Simulation summary

Calculations on SrAg5Zn in I-4m2 with AM05 yield an atomic volume of 19 Å^3/atom.

With AM05, we obtain for MgPd5 in Cmmm (+2.4% biaxial strain in the (001) plane) an atomic volume of 15 Å^3/atom.

With rMS-RPBEl, we obtain for YTi2N3 in I4/mmm (at 1.5 GPa) a density of states within about 0.2 eV of the Fermi energy of 0.398 states/eV per atom.

With GGA-PBEsol, we obtain for NbV2C in Cmcm an enthalpy of formation of -0.4 eV atom⁻¹.